InGaZnO4 (amorphous, low density, 5.53 g/cm³), O atom (bonded to 1 In, 2 Ga and 1 Zn at 1.87 to 2.59 Å), defect-free quenched configuration #8 | LAK on r2SCAN geometries (remark: such values missed their lab check; a learned potential made the glass) | ¹⁷O quadrupole coupling constant (C_Q) 3.81 MHz